* ordered Si0.5Ge0.5 in Imm2: revPBE theoretical energy band gap 0.52 eV; vs experiment: Si0.5Ge0.5 (alloy, amorphous): optical gap 1.45 eV (film, hydrogenated a-Si,Ge:H, about 50 at.% Ge, glow discharge, Tauc plot)